DFT results

We ran DFT-r2SCAN on interstitial O in Ti4GaGe (Pmma) and found that its binding energy of one added O atom is 3.72 eV, its volume that one added O atom takes up is 8.4 Å³ and its change of the cell's net moment with one O atom added is -3.05 μB.

We ran r2SCANh on Sc2Hf3Co3Cu2Ge2Sb3 (R3m) and found that its computed least direct gap is 1.57 eV and its density is 8.96 g/cm³.

When Nb3Te4Se2 (C2/m) is calculated with rev-vdW-DF2, the energy of formation is -0.61 eV per atom.

We ran DD-RSH-CAM with spin-orbit coupling on BaY2Te4 (Pnma, no. 62) and found that its computed band gap is 1.37 eV.

We ran RPBE on the (301) face of Mn8Ge (I4/mmm, no. 139) (slab: large) (remark: relaxed again to a c axis 7% shorter than its try's) and found that its adsorption energy of H by RPBE is -0.57 eV, its adsorption energy of N by RPBE is -1.11 eV and its adsorption energy of H less that of N by RPBE is 0.53 eV.

We ran DFT-r2SCAN on the (11-20) face of Cu6Ge (R-3m, no. 166) and found that its surface energy is 1.32 J/m².

When Ca2NH (Pnma) is calculated with revTPSS, the density is 2.54 g/cm³.

When TiV2MoO10 (P2_1, no. 4) is calculated with r2SCAN+U, the energy above competing phases is 8 meV/atom.